{"compound": "P2S4Zr5", "space_group": "No. 166", "system": "Se_P center, 1-in-6 replacement", "method": "r²SCAN+D3(BJ)", "lattice constant a [Å]": 3.634, "c lattice constant [Å]": 55.92, "mean dopant–neighbour distance over the 6 closest atoms [Å]": 2.724, "atomic volume change ΔΩ/Ω0 [%]": 1.002}
{"compound": "SrYIr4", "space_group": "F-43m", "system": "neutral Ir-on-Y antisite, 24-atom cell, from the pure elements", "method": "PET-OMat-S (machine-learned potential)", "E_f [eV]": 4.70}